Y-Ni-Zn compound YNi2Zn4 (P42/mnm) | r²SCAN | n(Y 4d) per atom summed over filled states: 2.5 | occupied Y 4d band center relative to the Fermi level: -2.64 eV | n(Ni 3d) per atom summed over filled states: 9.1 | occupied Ni 3d band center relative to the Fermi level: -1.76 eV | n(Zn 3d) per atom summed over filled states: 10 | occupied Zn 3d band center relative to the Fermi level: -7.50 eV